DFT results

tetragonal Al4 Co3 Ni1 (P4/mmm) by PBEsol → DOS within ~0.4 eV of EF 0.502 states/eV per atom, highest spin magnetic moment among all atomic sites 0.000 μB
PbZrF6, (110) film, about 9 Å thick by HSE03 → calculated minimum direct band gap 6.561 eV
tetragonal Ba2 Cu2 Mg1 (P4/mbm), Mn_Cu, 12.5% Mn substitution by LDA → DOS within ~0.4 eV of EF 0.785 states/eV per atom, DOS spin polarization near EF -15.69 %, M_tot per cell 3.887 μB, highest spin magnetic moment among all atomic sites 4.136 μB
tetragonal Au1 Mn1 Zn2 (I-4m2) by PET-OMat-S (machine-learned potential) → bulk elastic modulus 104 GPa
hexagonal Co1 Hf3 In2 Zr3 (P-62m) by rSCAN (remark: doubtful: it includes the strain energy of another functional's geometry) → formation enthalpy -0.26 eV/atom
trigonal Co1 Ni3 Pt2 (P3m1), (11-20)-oriented surface, 5.3-Å-thick slab by HSE06 → net magnetic moment μ 0.96 μB per atom
orthorhombic Bi1 In2 Te1 (Cmcm), (001)-oriented surface, 6.1-Å-thick slab by r2SCAN → specific surface energy 0.18 J m⁻²
tetragonal Ir2 Ti2 Y1 (I4/mmm), (100)-oriented surface, 4.2-Å-thick slab by PBEsol → calculated VBM–CBM gap 0.00 eV
tetragonal Al1 Cd2 Cu1 Se4 (I-4) by MACE-MPA-0 (machine-learned potential) → Hill shear modulus 17.10 GPa, modulus of elasticity (Hill average) 46.00 GPa, elastic modulus C11 64.67 GPa, elastic modulus C12 43.98 GPa, elastic modulus C13 42.78 GPa, elastic modulus C33 57.85 GPa
tetragonal Ba1 Ge2 Ir1 Ru1 (I-4m2), (100)-oriented surface, 12.8-Å-thick slab by r2SCAN → DOS within ~0.2 eV of EF 0.448 states/eV per atom
HgAlGaTe2Se2 (P1) by r2SCAN → formation enthalpy -0.56 eV/atom
tetragonal Al1 Si2 Ta5 (I4/mcm) by r2SCAN → DOS within ~0.4 eV of EF 0.258 states/eV per atom
monoclinic Pb5 S5 Sn1 Te1 (Cm) by mTASK → calculated largest spacing between adjacent energy levels near the Fermi level 1.758 eV, calculated gap between the highest occupied and lowest unoccupied levels 1.758 eV
tetragonal Cu1 Sb2 U1 (P4/nmm), (101)-oriented surface, 3.9-Å-thick slab by r2SCAN (remark: doubtful: the cell isn't fully relaxed) → calculated VBM–CBM gap 0.00 eV
V2W (P63/mmc) by r2SCAN+SOC → DOS within ~0.4 eV of EF 0.730 states/eV per atom
YMnGe (Pnma), Mo substituting for Mn, 1 in 8 by HSE06 → DOS within ~0.4 eV of EF 0.442 states/eV per atom, DOS spin polarization near EF -1.01 %, M_tot per cell 3.746 μB, highest spin magnetic moment among all atomic sites 4.098 μB
Ta4MoS3Se7 (Cm), Cl substituting for S (site 1 of 3), 1 in 9 by r2SCAN+SOC (remark: doubtful: it includes the strain energy of another functional's geometry) → energy of substitution -0.53 eV
tetragonal La1 Mg1 Y1 (I4mm), (100)-oriented surface, 7.5-Å-thick slab by r2SCAN → DOS within ~0.2 eV of EF 1.193 states/eV per atom
hexagonal Mo1 N2 Zr1 (P-6m2), F_N (next to 3 Mo and 2 Zr), substituted fraction x = 1/16 by PBEsol → DOS within ~0.4 eV of EF 0.438 states/eV per atom
trigonal Ag3 Al5 (P3m1), Zn_Ag (site 2 of 6), 16.7% Zn substitution by r2SCAN → unit cell dimension a 2.898 Å, c lattice constant 35.72 Å, doped-site bond distance d_avg, averaged over the 12 nearest neighbours 2.814 Å, lattice volume change on a per-atom basis -1.102 %
monoclinic ordered Ba0.5Sr0.5Bi2O6 (C2/m) by r2SCAN → volumetric mass density 6.864 g/cm3, ⟨dNN⟩ 2.169 Å, unit cell dimension a 12.46 Å, b 9.713 Å, c lattice constant 5.604 Å, β (conventional cell) 116.7 deg
monoclinic Al3 Ga1 In2 N6 (Pm), Si_N (site 2 of 6), 16.7% Si substitution by mBJ → calculated gap between the highest occupied and lowest unoccupied levels 0.000 eV
Ba2RhAgN (P4/mmm) by r2SCAN → elastic modulus C33 237.9 GPa, elastic modulus C44 18.31 GPa, Poisson's ratio νH in the Hill approximation 0.297, longitudinal acoustic velocity (polycrystalline average) 3.871 km/s, isotropic aggregate VS 2.081 km/s, θD from the mean sound velocity 235.5 K
CdZn3S3Se (P3m1), neutral S vacancy (next to 3 Cd and 1 Zn), 32-atom cell, from the pure elements by HSE06 (remark: doubtful: it includes the strain energy of another functional's geometry) → formation energy E_f 2.34 eV